Simulation summary

Formula & Symmetry & Case & Theory & Result \\
\hline
Mg(NH3)(H5BN)2 (110) surface & P21/c & outermost layer half a layer of H, subsurface half a layer of H, HB, 2 H (out of H2B), half a layer of N2H4, half a layer of H, half a layer of N2H4, B (out of H2B), half a layer of H, 2 H, 2 H, MgN2, half a layer of H and MgH2 & r²SCAN+rVV10 & height of occupied surface states above the valence-band maximum (VBM) 0.72 eV; empty surface state depth below E_C 0.28 eV; isotropic surface stress f (tensile positive) 0.1 N/m \\
LaCuOS & P4/nmm & H_i, defect formation energy minimized over growth conditions & r²SCAN with HSE06 band edges & defect formation energy with E_F halfway between the VBM and CBM 2.06 eV \\